According to r2SCAN+D3(BJ), CuAg2PCl6 [R3] (remark: doubtful) has a hole mass (harmonic mean over directions) of 1.360 m_e.